Crystal & Symmetry & Case & Functional & Remark & E_bind for the most energetically favourable geometry found (positive if bound) [eV] \\
\hline
Mo & Im-3m & N-N pair (interstitial N), 108-site supercell & DFT (r2SCAN) & not checked against measurements; the interaction reaches far, so further shells and periodic images may matter & 0.341 \\